HSE06, on the structure from r2SCAN+U gives CuAs<sub>2</sub>O<sub>6</sub> [C2/m, No. 12] an electronic permittivity of 3.92.